Computed values

(0001) face of bare ruthenium, ordered monolayer of the carboxylic acid C13H23F3O2 (R-COOH → RCOO* + ½ H2, R = 12,12,12-trifluorododecyl), areal density 4.54 nm⁻², 2-molecule supercell by r2SCAN+rVV10 on rev-vdW-DF2 geometries (remark: this kind of calculation missed its lab check; such changes were mostly too negative) → change in work function on coating 0.38 eV
bare rutile TiO2(110), ordered monolayer of the thiol C18H38S (R-SH → RS* + H*, R = octadecyl, H* on a surface anion), areal density 5.23 nm⁻², 2-molecule supercell by optB88-vdW on rev-vdW-DF2 geometries (remark: this kind of calculation missed its lab check; sensitive to the slab's thickness; such changes were mostly too negative; not every molecule is bonded to the surface; protons moved, so the layer isn't quite the equation's product) → change in work function on coating (the step in the vacuum level, with no band bending) -0.92 eV
bare Mo(110), ordered monolayer of the phosphonic acid C11H23O3P (R-PO(OH)2 → RPO3H* + ½ H2, R = undec-10-enyl), 4.77 molecules per nm², 1 per cell by BEEF-vdW on rev-vdW-DF2 geometries (remark: this kind of calculation missed its lab check; such changes were mostly too negative) → change in work function on coating -2.20 eV
(111) face of bare copper, ordered monolayer of the thiol C11H24S (R-SH → RS* + ½ H2, R = undecyl), areal density 5.21 nm⁻², 2-molecule supercell by rev-vdW-DF2 (remark: this kind of calculation missed its lab check; without the metal adatoms that real thiolates bind; such changes were mostly too negative) → change in work function on coating -1.46 eV
bare Cu<sub>2</sub>O(111) surface, ordered monolayer of the phosphonic acid C6H2F5O3P (R-PO(OH)2 → RPO3H* + H*, R = pentafluorophenyl, H* on a surface anion), areal density 3.23 nm⁻², 2-molecule supercell by rev-vdW-DF2 (remark: this kind of calculation missed its lab check; such changes were mostly too negative; a non-stoichiometric surface may be more stable; includes a rearrangement of the surface) → change in work function on coating (the step in the vacuum level, with no band bending) 0.56 eV
(110) face of bare tungsten, ordered monolayer of the thiol C4H10S (R-SH → RS* + ½ H2, R = butyl), areal density 4.72 nm⁻², 1-molecule supercell by optB88-vdW on rev-vdW-DF2 geometries (remark: this kind of calculation missed its lab check; such changes were mostly too negative; noisy by about 0.05 eV) → change in work function on coating -1.95 eV
SiO<sub>2</sub>(101) (α-cristobalite, 4.9 single Si-OH/nm²), ordered monolayer of the aminosilane C10H16F9NSi (O-H* + R-SiMe2(NMe2) → O-SiMe2R* + HNMe2, R = 1H,1H,2H,2H-perfluorohexyl), areal density 2.45 nm⁻², 2-molecule supercell by r2SCAN+rVV10 on rev-vdW-DF2 geometries (remark: this kind of calculation missed its lab check; such changes were mostly too negative) → change in work function on coating (the step in the vacuum level, with no band bending) 0.19 eV
HfO<sub>2</sub>(001) (monoclinic, clean surface), ordered monolayer of the thiol C12H23F3S (R-SH → RS* + H*, R = 12,12,12-trifluorododecyl, H* on a surface anion), areal density 2.53 nm⁻², 2-molecule supercell by r2SCAN+rVV10 on rev-vdW-DF2 geometries (remark: this kind of calculation missed its lab check; such changes were mostly too negative; includes a rearrangement of the surface) → change in work function on coating (the step in the vacuum level, with no band bending) -0.25 eV